Computed values

InGaZnO4 (amorphous), O atom (bonded to 2 Ga and 1 Zn at 1.82 to 2.00 Å), quenched, defect-free, sample ID 2 | r2SCAN (remark: such values missed their lab check; a learned potential made the glass) | ¹⁷O C_Q 4.26 MHz | asymmetry parameter of the nuclear quadrupole interaction 0.58
amorphous In-Ga oxide (In:Ga = 1:1), O atom (neighbours Ga at 1.84 Å (which has 4 O), Ga at 1.88 Å (5 O), In at 2.24 Å (5 O); 3.86 Å from the defect) at an O vacancy (charge +2; the missing O was bonded to 2 In and 1 Ga; nearest metals In at 2.1 Å, In at 2.7 Å, Ga at 3.0 Å, Ga at 3.1 Å and Ga at 3.2 Å) | LAK on r²SCAN geometries (remark: such values missed their lab check; a learned potential made the glass; includes a lasting rearrangement of the glass) | ¹⁷O C_Q -3.51 MHz | asymmetry parameter of the nuclear quadrupole interaction 0.54
amorphous In-Ga-Zn-O (In:Ga:Zn = 1:2:1), O atom (bonded to 2 Ga and 1 Zn; 3.39 Å from the defect) at an O vacancy (charge +2; the missing O was bonded to 3 Ga; nearest metals Ga at 2.5 Å, Ga at 2.7 Å, Ga at 3.3 Å, Zn at 3.3 Å and Zn at 3.4 Å) | LAK on r²SCAN geometries (remark: such values missed their lab check; a learned potential made the glass; includes a lasting rearrangement of the glass) | ¹⁷O C_Q 4.33 MHz
amorphous In-Ga-Zn oxide (In:Ga:Zn = 4:2:3), O atom (bonded to 2 In and 1 Zn; 2.96 Å from the defect) at interstitial H (charge +1; as a hydroxyl; nearest metals In at 2.7 Å, Ga at 2.7 Å, In at 2.8 Å, In at 2.8 Å and Ga at 3.2 Å) | LAK on r²SCAN geometries (remark: such values missed their lab check; a learned potential made the glass) | ¹⁷O C_Q 4.89 MHz
amorphous In-Ga-Zn oxide (In:Ga:Zn = 1:3:2), O atom (bonded to 2 In and 1 Ga; 3.17 Å from the defect) at interstitial H (charge -1; as a hydroxyl; nearest metals Zn at 2.4 Å, Zn at 2.5 Å, Zn at 2.8 Å, In at 2.9 Å and Ga at 2.9 Å) | r2SCAN (remark: such values missed their lab check; a learned potential made the glass; metals trap two of the electrons, and in HSE06 such forms are almost never as stable as charge +1) | ¹⁷O C_Q 4.24 MHz | asymmetry parameter of the nuclear quadrupole interaction 0.54
amorphous In-Zn oxide (In:Zn = 1:1), O atom (bonded to 1 In and 3 Zn; 3.27 Å from the defect) at an O vacancy (charge +2; the missing O was bonded to 2 In and 2 Zn; nearest metals Zn at 2.1 Å, In at 2.3 Å, In at 2.5 Å, Zn at 3.0 Å and Zn at 3.1 Å) | r2SCAN (remark: such values missed their lab check; a learned potential made the glass) | ¹⁷O C_Q 3.00 MHz | asymmetry parameter of the nuclear quadrupole interaction 0.73
amorphous In-Ga-Zn-O (In:Ga:Zn = 3:1:1), O atom (bonded to 1 In, 2 Ga and 1 Zn at 1.87 to 2.36 Å), quenched, defect-free, sample ID 2 | HSE06 on r²SCAN geometries (remark: such values missed their lab check; a learned potential made the glass) | ¹⁷O C_Q 2.19 MHz
amorphous In-Ga-Zn oxide (In:Ga:Zn = 1:4:1), O atom (bonded to 1 In and 2 Ga; 3.27 Å from the defect) at an O vacancy holding two H (charge +2; as one H on metal and a hydroxyl; the missing O was bonded to 1 In and 2 Ga; nearest metals Ga at 1.6 Å, Ga at 2.0 Å, In at 2.6 Å, Ga at 3.2 Å and Ga at 3.3 Å) | r2SCAN (remark: such values missed their lab check; a learned potential made the glass) | ¹⁷O C_Q 4.93 MHz | asymmetry parameter of the nuclear quadrupole interaction 0.76
amorphous In-Ga-Zn-O (In:Ga:Zn = 2:2:1), O atom (bonded to 1 In, 2 Ga and 1 Zn at 1.82 to 2.31 Å), quenched, defect-free, sample ID 6 | LAK on r²SCAN geometries (remark: such values missed their lab check; a learned potential made the glass; the sign means little, as η is near 1) | ¹⁷O C_Q 2.29 MHz
amorphous indium gallium oxide with an atomic In:Ga ratio of 3:1, O atom (bonded to 3 In; 3.08 Å from the defect) at interstitial H (charge -1; as a hydroxyl; nearest metals Ga at 2.5 Å, In at 2.6 Å, In at 2.9 Å, Ga at 3.0 Å and In at 3.1 Å) | r2SCAN (remark: such values missed their lab check; a learned potential made the glass; metals trap two of the electrons, and in HSE06 such forms are almost never as stable as charge +1) | ¹⁷O C_Q 3.77 MHz | asymmetry parameter of the nuclear quadrupole interaction 0.39
amorphous In-Ga-Zn oxide (In:Ga:Zn = 4:1:1), O atom (bonded to 3 In and 1 Zn; 3.33 Å from the defect) at an O vacancy holding one H (charge -1; as H on metal; the missing O was bonded to 2 In and 1 Ga; nearest metals In at 1.7 Å, In at 1.8 Å, In at 2.1 Å, In at 3.0 Å and In at 3.6 Å) | HSE06 on r²SCAN geometries (remark: such values missed their lab check; a learned potential made the glass; it may ionize in a larger cell; metals trap two of the electrons, and in HSE06 such forms are almost never as stable as charge +1) | ¹⁷O C_Q 3.39 MHz
amorphous In-Ga-Zn-O (In:Ga:Zn = 10:1:1), O atom (bonded to 3 In at 2.04 to 2.15 Å), quenched, defect-free, sample ID 2 | LAK on r²SCAN geometries (remark: such values missed their lab check; a learned potential made the glass) | ¹⁷O C_Q 3.42 MHz
amorphous Ga2O3, O atom (of a hydroxyl; neighbours Ga at 1.90 Å (which has 4 O), Ga at 1.91 Å (5 O); H at 1.014 Å; 1.01 Å from the defect) at an O vacancy holding two H (charge +2; as one H on metal and a hydroxyl; the missing O was bonded to 4 Ga; nearest metals Ga at 1.8 Å, Ga at 2.1 Å, Ga at 2.2 Å, Ga at 2.4 Å and Ga at 3.3 Å) | LAK on r²SCAN geometries (remark: such values missed their lab check; a learned potential made the glass) | ¹⁷O C_Q 5.36 MHz | asymmetry parameter of the nuclear quadrupole interaction 0.50
amorphous indium gallium oxide with an atomic In:Ga ratio of 1:5, O atom (bonded to 2 In and 2 Ga at 1.89 to 2.26 Å), quenched, defect-free, sample ID 2 | r²SCAN with semicore states (remark: such values missed their lab check; a learned potential made the glass) | ¹⁷O C_Q -2.24 MHz
amorphous In-Ga-Zn-O (In:Ga:Zn = 2:1:2), O atom (bonded to 3 In and 1 Ga; 3.66 Å from the defect) at an O vacancy holding two H (charge +2; as one H on metal and a hydroxyl; the missing O was bonded to 2 In, 1 Ga and 1 Zn; nearest metals Zn at 1.9 Å, In at 2.2 Å, Ga at 2.4 Å, In at 2.6 Å and Zn at 3.2 Å) | r2SCAN (remark: such values missed their lab check; a learned potential made the glass) | ¹⁷O C_Q 2.41 MHz | asymmetry parameter of the nuclear quadrupole interaction 0.34
amorphous gallium zinc oxide with an atomic Ga:Zn ratio of 1:1, O atom (bonded to 1 Ga and 3 Zn at 1.84 to 2.12 Å), quenched, defect-free, sample ID 2 | r²SCAN with semicore states (remark: such values missed their lab check; a learned potential made the glass) | ¹⁷O C_Q -3.81 MHz